First-principles data

Task: estimate the r2SCAN meta-GGA result for the point defect Zr<sub>Hf</sub> in Hf<sub>2</sub>WCr<sub>3</sub> in #166 (6.25% Zr substitution).
Answer: lattice constant a 5.067 Å, lattice constant c 12.60 Å, avg. dopant–NN distance (16 neighbors) 3.025 Å and relative change in mean atomic volume 0.122 %

Q: What does DFT (PBEsol) give for a neutral La vacancy in La2AsSe in I41/amd (32-atom cell)?
A: The D(E) averaged from about 0.4 eV below to about 0.4 eV above E<sub>F</sub> is 0.324 states/eV per atom.